the reaction HfCp2NCl* → HfCp2N* + Cl* on Hf/N-terminated HfN(100) / rev-vdW-DF2 / Hf-Cl bond length in the transition state (breaking bond): 3.23 Å / TS imaginary mode frequency with a frozen slab (absolute value): 102 cm-1 / net adsorbate charge at the transition state from Bader analysis: -1.44 e / zero-point vibrational energy correction to the forward reaction barrier: -0.04 eV